Computed values

formula; space group; system; theory; remark; θ from ⟨100⟩ of the vibrational motion, defect P with the shorter distance to its nearest P [°]
zinc-blende InP; F-43m; P on In's site next to P on In's site, charge +2, Cs symmetry, local vibrational mode: the 3rd highest of 12 found about its light atoms; r2SCAN meta-GGA; "the defect has a further local mode, which wasn't calculated; further local modes may be missing; may depend on the cell's size and k-points"; 16